Within r2SCAN, Au substituting for Re at the I2 intrinsic stacking fault on (0001) in rhenium (P6_3/mmc) is found to have a Bader charge of Au at the site nearest the fault plane of -0.74 e, a distance between gold and its closest atom, for Au on the site nearest the fault plane of 2.771 angstrom, a Bader charge on Au in the bulk-like region far from the fault of -0.78 e, a nearest-neighbor distance of Au far from the fault of 2.757 angstrom and a relaxation volume Ω_rel in the bulk-like region distant from the fault of 1.3 Å^3.
An Au_Ni center in trinickel silicide (Pm-3m) was studied in r2SCAN, where its partial charge on gold from Bader analysis equals -0.80 e, its local magnetic moment on Au equals 0 μB, its V_rel equals 8.4 Å^3, its minimum Au-Ni distance equals 2.53 angstrom and its minimum Au-Si distance equals 2.58 angstrom.
Within r2SCAN, vacancy-assisted Au migration in Al3Ni2 (P-3m1) (occupying the Ni lattice site, associated with a missing Ni atom) is found to have a net atomic charge of Au from Bader analysis, lowest-energy state of -2.94 e, a magnetic moment of Au in the lowest-energy state of 0 μB, a relaxation volume in the lowest-energy state of 7.1 Å^3, a shortest Au-Al distance in the lowest-energy state of 2.55 angstrom and a shortest Au-Ni distance in the lowest-energy state of 2.80 angstrom.
Within r2SCAN, an Au_Ge center in germanium (at the measured lattice, charge +1, atom: Au with 4 Ge at 2.41 to 2.48 Å, part of the defect) (remark: the ground state's spin is unsure) is found to have an Au Bader charge q (ground state) of -0.63 e.
Within r2SCAN, Au migration by the vacancy mechanism in NbN (P-6m2) (on Nb's site, paired with a vacancy of Nb) is found to have a QB(Au, TS) from Bader charge analysis of -0.08 e, a magnetic moment of Au at the transition state of 0.02 μB, a transition-state relaxation volume of -0.5 Å^3, a nearest gold-nitrogen distance at the transition state of 2.20 angstrom and a nearest gold-niobium distance at the transition state of 2.53 angstrom.
An Au_Nb center in niobium subnitride (P-31m) was studied in r2SCAN, where its partial charge on gold from Bader analysis equals -0.77 e, its local magnetic moment on Au equals 0 μB, its V_rel equals 3.3 Å^3, its minimum Au-N distance equals 2.41 angstrom and its minimum Au-Nb distance equals 2.75 angstrom.
Within r2SCAN, interstitial Au diffusion in molybdenum hemicarbide (Pbcn) (a < c < b) is found to have a QB(Au, TS) from Bader charge analysis of -0.61 e, a magnetic moment of Au at the transition state of 0 μB, a transition-state relaxation volume of 20.3 Å^3, a nearest gold-molybdenum distance at the transition state of 2.38 angstrom and a nearest gold-carbon distance at the transition state of 2.71 angstrom.